* monoclinic zirconium(IV) oxide (space group #14), substitutional Mn impurity at the Zr site (MnZr), charge 0, spin 3/2, about C1 symmetry, nucleus: Zr with 7 O at 2.06 to 2.28 Å, 3.3 Å from the atom with the most spin: r2SCAN on HSE06 geometries (remark: hardly checked against measurements for such a metal; the isotropic part lacks core polarization; in a test radical the isotropic part was over 25% off the all-electron value) ⁹¹Zr anisotropic hyperfine coupling constant b (A∥ = a + 2b) -0.47 MHz